DFT results

At the dielectric-dependent range-separated hybrid r2SCAN level, isolated Cl adatom on an unsupported GaSe monolayer shows a favoured charge state q for E_F in the middle of the gap of 0.00 e, a largest stable q (signed) of 1 e and a minimum stable charge state of -1 e. According to transition-state theory on optB88-vdW//r2SCAN+rVV10, the reaction [C2H3O2]* + Ru(PhEt)(Et-chd) → [C2H3O2]Ru(PhEt)* + Et-chd (Ru(PhEt)(Et-chd) = (1-ethyl-1,4-cyclohexadiene)(ethylbenzene)ruthenium) at a full inhibitor layer of acetic acid (bound by AcOH + NH2* → C2H3O2* + NH3; 4.3 per nm²) on amorphous Si3N4 with 4.3 NH2 and 4.3 NH per nm² (1.16 nm² cell, gas at 10 Pa) (remark: not checked against measurements; crowded by its periodic images; from a constrained structure, not a true saddle; its edge-sharing tetrahedra may be unusually reactive; one patch of a glass that a learned potential made; the products lie above the transition state; the slab has a lower form; with estimated vibrations) has a log10 of the net rate per site in s⁻¹ at 150 °C, ignoring competing reactions of -15.9, a log10 of the net rate per site in s⁻¹ at 250 °C, ignoring competing reactions of -12.6 and a log10 of the net rate per site in s⁻¹ at 350 °C, ignoring competing reactions of -10.5. According to r2SCAN+rVV10//rev-vdW-DF2, NbI5 adsorbed on the (10-12) facet of NbSi2 with Si as the terminating layer (remark: the same calculation in rev-vdW-DF2 missed its lab check on binding energies; some starts fell apart, so it may be short-lived) has a harmonic Gibbs free energy of adsorption at 10 Pa and 200 °C of -2.16 eV, a harmonic Gibbs free energy of adsorption at 10 Pa and 300 °C of -1.87 eV and a harmonic Gibbs free energy of adsorption at 10 Pa and 400 °C of -1.58 eV. At the r2SCAN meta-GGA level, the IDB*-type inversion domain boundary on the (10-10) plane of GaN (gallium mononitride) (P63mc) (in-plane biaxial strain of +2% (positive = tensile), periodic array with 30 Å spacing) (remark: not checked against measurements; a shift away from the gap comes only from the repetition) shows a calculated decrease in band gap of -0.024 eV, a valence band maximum relative to that of the perfect crystal of -0.006 eV and a CBM shift relative to the perfect crystal of 0.018 eV.